Calculated properties

Cs2Pb(NO3)2Cl2 [I41/amd, no. 141]
functional: r2SCAN+SOC
spin-splitting energy ΔE (VB): 0.00 meV
linear spin-splitting coefficient for holes: 0.00 eV Å
energy separation of the spin-split conduction bands: 0.00 meV
linear spin-splitting coefficient of the conduction band: 0.00 eV Å

C6H3KN8O9 [P-1]
functional: r2SCAN+SOC
spin-splitting energy ΔE (VB): 0.00 meV
linear spin-splitting coefficient for holes: 0.00 eV Å
energy separation of the spin-split conduction bands: 0.00 meV
linear spin-splitting coefficient of the conduction band: 0.00 eV Å

LiInMo3O8 [P3m1, no. 156]
functional: r2SCAN+SOC
spin-splitting energy ΔE (VB): 0.00 meV
energy separation of the spin-split conduction bands: 0.00 meV

LiAgSr2Br6 [R3, no. 146]
functional: r2SCAN+SOC
spin-splitting energy ΔE (VB): 1 meV
energy separation of the spin-split conduction bands: 0.00 meV